Task: estimate the PET-OMat-S (machine-learned potential) result for orthorhombic Ga2MoSc (space group Pmm2, no. 25) ((001) in-plane biaxial strain of -1%).
Answer: energy difference ΔE with respect to the unstrained lattice 2.224 meV/atom and average in-plane stress (tensile positive) -2.033 GPa

Task: estimate the PET-OMAD-S (machine-learned potential) result for tetragonal ordered W0.75Mo0.25O3 (space group P4, no. 75) ((001) in-plane biaxial strain of -1%).
Answer: energy difference ΔE with respect to the unstrained lattice 1.259 meV/atom and average in-plane stress (tensile positive) -1.544 GPa

Task: estimate the DFT (PBE) result for a sheet of SnPtSe4 (-1.5% biaxial strain in its plane).
Answer: energy difference ΔE with respect to the unstrained lattice 5.023 meV/atom and mean in-plane 2D stress (positive = tensile) -1.298 N/m

Task: estimate the DFT (PBE) result for a two-dimensional structure of ZnMgAsCl (+1% in-plane biaxial strain).
Answer: energy difference ΔE with respect to the unstrained lattice 1.357 meV/atom and mean in-plane 2D stress (positive = tensile) 0.828 N/m

Task: estimate the GFN1-xTB (tight binding) result for trigonal ordered Si0.5Ge0.25Sn0.25 (space group P3m1, no. 156) ((0001) in-plane biaxial strain of +2%).
Answer: energy difference ΔE with respect to the unstrained lattice 7.698 meV/atom and average in-plane stress (tensile positive) 2.383 GPa

Q: What does GFN1-xTB (tight binding) give for β-trisilicon tetranitride (+2.4% (0001) biaxial strain, out-of-plane dimension fixed)?
A: The energy difference ΔE with respect to the unstrained lattice is 18.58 meV/atom and the average in-plane stress (tensile positive) is 10.41 GPa.

Task: estimate the MACE-MPA-0 (machine-learned potential) result for a two-dimensional structure of Nb2PdS6 (+2% in-plane biaxial strain).
Answer: energy difference ΔE with respect to the unstrained lattice 10.71 meV/atom and mean in-plane 2D stress (positive = tensile) 2.484 N/m

Q: What does PET-OMat-S (machine-learned potential) give for cubic NbZrSrBaO6 (space group F-43m, no. 216) (+1.6% (110) biaxial strain, out-of-plane dimension fixed)?
A: The energy difference ΔE with respect to the unstrained lattice is 7.934 meV/atom and the average in-plane stress (tensile positive) is 5.291 GPa.

Task: estimate the rigid-ion Morse (force field) result for tetragonal ordered Ba0.5Sr0.5TiO3 (space group P4/mmm, no. 123) (uniaxial strain ∥ [001]: +0.8%).
Answer: energy difference ΔE with respect to the unstrained lattice 0.352 meV/atom and applied uniaxial stress (σ > 0 for tension) 1.140 GPa

Task: estimate the DFT (PBEsol) result for HfZr3O8 (space group Amm2) (-1% biaxial strain in the (001) plane).
Answer: energy difference ΔE with respect to the unstrained lattice 4.130 meV/atom and average in-plane stress (tensile positive) -5.829 GPa

Q: What does DFT (PBEsol) give for zinc-blende HgSe (space group F-43m) (+4.5% biaxial strain in the (001) plane, other dimensions held)?
A: The energy difference ΔE with respect to the unstrained lattice is 34.97 meV/atom and the average in-plane stress (tensile positive) is 3.908 GPa.

Q: What does EAM (force field) give for orthorhombic MoTi (space group Cmmm, no. 65) (uniaxial strain ∥ [010]: -0.5%) (remark: doubtful: it relaxed to a cell whose proportions differ from the given one's by over 8%)?
A: The energy difference ΔE with respect to the unstrained lattice is 0.286 meV/atom and the applied uniaxial stress (σ > 0 for tension) is -1.107 GPa.

Q: What does DFT (PBEsol) give for monoclinic ordered Ga0.5Al0.5Sb (space group Pm, no. 6) (uniaxial strain ∥ [010]: +1.6%)?
A: The energy difference ΔE with respect to the unstrained lattice is 1.753 meV/atom and the applied uniaxial stress (σ > 0 for tension) is 1.230 GPa.

Task: estimate the MACE-MPA-0 (machine-learned potential) result for tetragonal FeRb4SbCl12 (space group P4/mmm, no. 123) ((001) in-plane biaxial strain of -2%).
Answer: energy difference ΔE with respect to the unstrained lattice 1.718 meV/atom and average in-plane stress (tensile positive) -0.255 GPa

Task: estimate the CHGNet 0.3.0 (machine-learned potential) result for tetragonal Ni2FeMn (space group I-4m2, no. 119) (+3.6% (001) biaxial strain, out-of-plane dimension fixed) (remark: not the ground state).
Answer: energy difference ΔE with respect to the unstrained lattice 18.66 meV/atom and average in-plane stress (tensile positive) 6.852 GPa

Task: estimate the rigid-ion Morse (force field) result for monoclinic GeSi2O6 (space group C2, no. 5) (uniaxial strain ∥ [001]: -2.4%).
Answer: energy difference ΔE with respect to the unstrained lattice 1.944 meV/atom and applied uniaxial stress (σ > 0 for tension) -1.872 GPa

Q: What does PBE+D2 give for α-anhydrous magnesium chloride (space group R-3m, no. 166) ((0001) in-plane biaxial strain of +1.2%)?
A: The energy difference ΔE with respect to the unstrained lattice is 1.650 meV/atom and the average in-plane stress (tensile positive) is 0.944 GPa.

Task: estimate the MACE-MPA-0 (machine-learned potential) result for theta-Ga2Cu ((001) in-plane biaxial strain of -1.5%).
Answer: energy difference ΔE with respect to the unstrained lattice 2.400 meV/atom and average in-plane stress (tensile positive) -1.673 GPa

Task: estimate the r2SCAN+D3(BJ) result for monoclinic SnTiS4 (space group Cm, no. 8) ((100) in-plane biaxial strain of -1%).
Answer: energy difference ΔE with respect to the unstrained lattice 2.415 meV/atom and average in-plane stress (tensile positive) -1.699 GPa

Task: estimate the CHGNet 0.3.0 (machine-learned potential) result for RuWO5 (space group Amm2) (+1.5% biaxial strain in the (010) plane).
Answer: energy difference ΔE with respect to the unstrained lattice 5.849 meV/atom and average in-plane stress (tensile positive) 4.770 GPa

Q: What does PET-MAD-S 1.6 (machine-learned potential) give for SnSi5C2Ge4 (space group Cm) (+2.4% uniaxial strain along [100])?
A: The energy difference ΔE with respect to the unstrained lattice is 4.110 meV/atom and the applied uniaxial stress (σ > 0 for tension) is 3.091 GPa.

Task: estimate the CHGNet 0.3.0 (machine-learned potential) result for CdHfAs2O8 (space group I-4m2) (-0.8% biaxial strain in the (001) plane).
Answer: energy difference ΔE with respect to the unstrained lattice 0.737 meV/atom and average in-plane stress (tensile positive) -1.283 GPa

Q: What does DFT (PBEsol) give for hexagonal ordered BiGa0.5In0.5S3 (space group P-6m2, no. 187) (uniaxial strain ∥ [0001]: +1.5%)?
A: The energy difference ΔE with respect to the unstrained lattice is 0.834 meV/atom and the applied uniaxial stress (σ > 0 for tension) is 0.768 GPa.

Task: estimate the DFT (LDA) result for a two-dimensional structure of ordered Zr0.5Ti0.5SnS4 (-3% in-plane biaxial strain).
Answer: energy difference ΔE with respect to the unstrained lattice 20.68 meV/atom and mean in-plane 2D stress (positive = tensile) -3.228 N/m

Q: What does PET-MAD-S 1.6 (machine-learned potential) give for CdHgZn2S4 (space group P3m1) (-2% biaxial strain in the (0001) plane)?
A: The energy difference ΔE with respect to the unstrained lattice is 6.017 meV/atom and the average in-plane stress (tensile positive) is -2.193 GPa.

Q: What does PET-OMAD-S (machine-learned potential) give for monoclinic ordered In0.75Al0.25N (space group Cm, no. 8) ((001) in-plane biaxial strain of -1.5%)?
A: The energy difference ΔE with respect to the unstrained lattice is 4.565 meV/atom and the average in-plane stress (tensile positive) is -3.504 GPa.

Task: estimate the GFN1-xTB (tight binding) result for orthorhombic ordered Si0.5Ge0.5 (space group Pmma, no. 51) ((010) in-plane biaxial strain of +3%).
Answer: energy difference ΔE with respect to the unstrained lattice 17.95 meV/atom and average in-plane stress (tensile positive) 3.990 GPa

Task: estimate the DFT (PBEsol) result for monoclinic Ge7C (space group C2/m, no. 12) (+2.25% (001) biaxial strain, out-of-plane dimension fixed) (remark: doubtful).
Answer: energy difference ΔE with respect to the unstrained lattice 11.53 meV/atom

Q: What does SevenNet-l3i5 (machine-learned potential) give for monoclinic ordered Ta0.5Nb0.5O2 (space group P21/c, no. 14) ((100) in-plane biaxial strain of +1.2%)?
A: The energy difference ΔE with respect to the unstrained lattice is 3.405 meV/atom and the average in-plane stress (tensile positive) is 3.764 GPa.

Q: What does PET-OMAD-S (machine-learned potential) give for rhombohedral WZr3HfC5 (space group R3m, no. 160) (uniaxially strained by +3% along [11-20], zero transverse strain)?
A: The energy difference ΔE with respect to the unstrained lattice is 14.35 meV/atom and the applied uniaxial stress (σ > 0 for tension) is 12.45 GPa.

Q: What does PET-OMat-S (machine-learned potential) give for rhombohedral InNi4Mn2Sb (space group R-3m, no. 166) ((0001) in-plane biaxial strain of +1%)?
A: The energy difference ΔE with respect to the unstrained lattice is 2.247 meV/atom and the average in-plane stress (tensile positive) is 2.575 GPa.

Q: What does MACE-MPA-0 (machine-learned potential) give for hexagonal Co6NbTi (space group P-6m2, no. 187) ([0001]–[1-100] shear strain: +0.75%)?
A: The energy difference ΔE with respect to the unstrained lattice is 0.124 meV/atom and the stress in shear is 0.442 GPa.